Task: estimate the r2SCAN result for ZnLiKTe₂ [Cm, #8] (remark: doubtful).
Answer: εs 9.6

Task: estimate the r2SCAN result for Rb2CaF4 [I4/mmm].
Answer: εs 11.8

Q: What does r2SCAN give for SnHfO₄ [C2/c, #15] (+0.75% biaxial strain in the (100) plane)?
A: The εs is 21.3.

Q: What does PBEsol give for Ba2La2O2SeS2 [C2/m]?
A: The εs is 16.4.

Q: What does r2SCAN give for NbTaSr₂F₁₄ [Pm, #6]?
A: The εs is 8.5.

Task: estimate the PBEsol result for MgBa₂S₂I₂ [I4/mmm, #139].
Answer: εs 12.0

Q: What does r2SCAN give for NbCsNa₂O₄ [I4̄2m, #121] (on the lattice of Na2TlNbO4)?
A: The εs is 6.0.

Task: estimate the PBEsol result for KAuSe2 [P4/mbm] (remark: doubtful).
Answer: εs 11.3

Task: estimate the PBEsol result for AlAgSeTe [Cc, #9] (remark: doubtful).
Answer: εs 10.4

Task: estimate the PBEsol result for La₄S₂TeSeH₄ [C2/m, #12].
Answer: εs 15.1

Q: What does N12 give for NaGeP [R3m, #160]?
A: The εs is 13.9.

Task: estimate the r2SCAN result for SnSc₄O₈ [C2/m, #12] (on the lattice of Ga4SnO8).
Answer: εs 13.0